{"compound": "trigonal PtSbSe", "space_group": "P3m1", "method": "PBEsol", "atomic volume [Å^3/atom]": 21.3}
{"compound": "monoclinic ordered CdS0.125Se0.125Te0.75", "space_group": "Cm", "method": "r2SCAN", "unit-cell parameter a [Å]": 29.76, "b-axis length [Å]": 4.545, "lattice constant c [Å]": 7.860}
{"compound": "rhombohedral ordered Hg0.2Zn0.8S0.6Te0.4", "space_group": "R3m", "system": "(11-20) face, 4.1 Å thick film", "method": "r2SCAN", "E_vac − E_CBM [eV]": 3.40}
{"compound": "orthorhombic Pt3Pd13", "space_group": "Amm2", "system": "neutral Pd vacancy defect (Vac(Pd)) (site 4 of 7), supercell of 32 atoms", "method": "HSE06", "electronic density of states near the Fermi level (within about 0.4 eV) [states/eV per atom]": 1.217}
{"compound": "orthorhombic Ti4NiAl7", "space_group": "Immm", "system": "(001) face, 6.0 Å thick film", "method": "HSE06", "work function [eV]": 4.40}
{"compound": "tetragonal CoNi3Pt4", "space_group": "I4/mmm", "method": "EAM (force field)", "shear modulus (VRH average) [GPa]": 58.86, "polycrystalline Young's modulus (Hill) [GPa]": 162.1, "maximum zone-centre phonon frequency ω_max of the modelled cell [cm^-1]": 246.6, "ΔH_mix relative to CoPt (P4/mmm) and NiPt (P4/mmm) [meV atom⁻¹]": 0.746, "Poisson's ratio (Hill)": 0.377, "aggregate compressional wave velocity V_P [km s⁻¹]": 4.230}
{"compound": "tetragonal WCr4", "space_group": "I4/m", "system": "(110) face, 4.6 Å thick film", "method": "HSE06", "electronic density of states near the Fermi level (within about 0.2 eV) [states/eV per atom]": 0.744}
{"compound": "tetragonal ScRu2P2", "space_group": "I4/mmm", "system": "neutral Ar interstitial defect (Ar(i)), 25 atoms per supercell, pure elements as reference", "method": "r2SCAN+SOC", "remark": "doubtful: it includes the strain energy of another functional's geometry", "formation energy E_f [eV]": 9.09}
{"compound": "tetragonal Zr3Co2Zn", "space_group": "P4/mmm", "system": "neutral Zn vacancy defect (Vac(Zn)), supercell of 24 atoms", "method": "HSE06", "spin polarization ratio near the Fermi energy [%]": 39.36, "largest on-site spin moment [Bohr magnetons]": 1.811}
{"compound": "LiBr", "system": "(11-20) thin film, ~8 Å thick, outermost Br replaced by I", "method": "MS2", "E_vac − E_VBM [eV]": 7.04}
{"compound": "orthorhombic ordered Ni5AsTe1.5Se0.5", "space_group": "Amm2", "method": "rev-vdW-DF2", "atomic volume [Å^3/atom]": 15.8}
{"compound": "In6HgTe4", "space_group": "P-1", "system": "(110) surface, 4.0 Å film", "method": "r2SCAN", "E_vac − E_VBM [eV]": 4.84}